Crystal; Space group; Case; Method; Remark; Result
RbMg4PAs2; P4/mmm; -; HSE06 hybrid DFT; -; lowest optical phonon at the zone centre (negative if imaginary) 39.25 cm⁻¹
Sr4Te3S; Pm-3m, No. 221; [001] axis strained by +2%, remaining dimensions unchanged; DFT (PBEsol); -; "lowest optical phonon at the zone centre (negative if imaginary) -40.52 cm⁻¹; mean electronic relative permittivity 5.869; long-wavelength refractive index (mean over directions) 2.423"
YNi2Ga2; Fddd, No. 70; -; DFT (PBEsol); -; lowest optical phonon at the zone centre (negative if imaginary) 42.15 cm⁻¹
Cd3Hg2Se4Te; R3m, No. 160; -; DFT (PBEsol); -; lowest optical phonon at the zone centre (negative if imaginary) 18.59 cm⁻¹
K2NiH4; I4/mmm, No. 139; -; PET-OMat-S (machine-learned potential); -; lowest optical phonon at the zone centre (negative if imaginary) 98.88 cm⁻¹
NiAuAgSn2; P3m1, No. 156; -; HSE06 hybrid DFT; -; lowest optical phonon at the zone centre (negative if imaginary) 61.70 cm⁻¹
InSnAs; I4mm, No. 107; -; PET-OMat-S (machine-learned potential); -; lowest optical phonon at the zone centre (negative if imaginary) 26.51 cm⁻¹
Ta4Mo3; I4/mmm, No. 139; -; DFT (PBEsol); -; "lowest optical phonon at the zone centre (negative if imaginary) 53.84 cm⁻¹; reflectance at 589 nm 56.65 %; refractive index at 589 nm 3.477; extinction coefficient at 589 nm 3.470; refractive index at 193 nm 1.002; extinction coefficient at 193 nm 3.160"
C8H10ClN3O; P-1, No. 2; at 0.5 GPa; rVV10; -; lowest optical phonon at the zone centre (negative if imaginary) 47.95 cm⁻¹
Y3CoZn2Al3; P-62m, No. 189; -; SevenNet-l3i5 (machine-learned potential); -; lowest optical phonon at the zone centre (negative if imaginary) 89.47 cm⁻¹
C22H24Se4; P-1; -; rVV10; doubtful: the cell isn't fully relaxed; lowest optical phonon at the zone centre (negative if imaginary) -27.31 cm⁻¹
Ti2W5; C2/m, No. 12; -; PET-OMat-S (machine-learned potential); -; lowest optical phonon at the zone centre (negative if imaginary) 109.0 cm⁻¹